Computed values

Re solute atom at the [1-10]-axis Σ3 symmetric tilt CSL boundary on the (111) plane of bcc W, solute coverage of one atom per 0.70 nm²
functional: PBEsol
remark: the same calculation in r2SCAN missed its lab check
segregation energy from a substitutional site in bulk W (negative if bound) (most stable site): -0.71 eV